Simulation summary

r²SCAN+rVV10 predicts that the (10-10) surface of Mg2NiSi in P63/mmc (7.1 Å film) has a density of states within about 0.4 eV of the Fermi level of 0.415 states/eV per atom.
SOGGA11 predicts that Hf$_{3}$Cu$_{4}$Si$_{2}$ in P$\bar{6}$2m has a density of states within about 0.4 eV of the Fermi level of 0.330 states/eV per atom.
MS0 predicts that Ni$_{15}$Sn$_{4}$Sb in P4/mmm (remark: doubtful: the average over energy may be far from the value at the Fermi level itself, and can even change the other way) has a density of states within about 0.4 eV of the Fermi level of 0.680 states/eV per atom.
r²SCAN+D3(BJ) gives a Cl-on-Se substitution (Cl$_{\mathrm{Se}}$) (site 2 of 4) in NbW$_{3}$Se$_{8}$ in Pmm2 (1 in every 16 substituted) a density of states within about 0.4 eV of the Fermi level of 0.301 states/eV per atom.
hybrid DFT (HSE06) predicts that Zn substituting for Fe in FeAl3Si2 in Pbcn (25% Zn) has a density of states within about 0.4 eV of the Fermi level of 0.213 states/eV per atom.
DFT (r2SCAN) gives Ta substituting for Ti in TiCuAl2 in Cm (1 in 9) a density of states within about 0.4 eV of the Fermi level of 0.589 states/eV per atom.
HSE12s predicts that a Si-on-Mn substitution (Si$_{\mathrm{Mn}}$) (next to 6 Al and 6 Mn) in rhombohedral Mn$_{5}$Al$_{8}$ (1 in every 10 substituted) has a density of states within about 0.4 eV of the Fermi level of 0.394 states/eV per atom, a spin polarisation near the Fermi level of -19.23 %, a net spin moment of the cell of 35.4 μB and a largest spin moment on one atom of 4.326 μB.
optB88-vdW predicts that BaPb$_{3}$ in R$\bar{3}$m has a density of states within about 0.4 eV of the Fermi level of 0.485 states/eV per atom.
HISS predicts that an Al-on-Ge substitution (Al$_{\mathrm{Ge}}$) (site 2 of 3) in LaPtGe$_{3}$ in P2/m (dopant: Al, 8.33%) has a density of states within about 0.4 eV of the Fermi level of 0.254 states/eV per atom.
DFT (r2SCAN) predicts that a Nb-on-Ta substitution (Nb$_{\mathrm{Ta}}$) (site 3 of 3) in Ta$_{5}$Ru$_{3}$ in P4/mmm (1 in every 20 substituted) has a density of states within about 0.4 eV of the Fermi level of 0.946 states/eV per atom.
DFT-PBEsol predicts that a Pd-on-Rh substitution (Pd$_{\mathrm{Rh}}$) in BaRh$_{2}$In$_{9}$ in P6/mmm (1 in every 4 substituted) has a density of states within about 0.4 eV of the Fermi level of 0.355 states/eV per atom.
r²SCAN+SOC predicts that NbSn3S7Se in P3m1 has a density of states within about 0.4 eV of the Fermi level of 0.194 states/eV per atom.
AM05 predicts that a two-dimensional crystal of NiCuS$_{4}$ has a density of states within about 0.4 eV of the Fermi level of 0.420 states/eV per atom.
r²SCAN+SOC gives Zr3InB in Pm-3m a density of states within about 0.4 eV of the Fermi level of 0.520 states/eV per atom.
DFT-PBEsol gives a neutral Pd-on-Si antisite defect (Pd$_{\mathrm{Si}}$) (site 3 of 4) in Hf$_{2}$PdNiSi$_{4}$ in Pm (cell size N$_{atoms}$ = 32) a density of states within about 0.4 eV of the Fermi level of 0.474 states/eV per atom.
DFT-PBEsol predicts that Fe$_{4}$PtPd in P2/m (remark: doubtful) has a density of states within about 0.4 eV of the Fermi level of 0.974 states/eV per atom.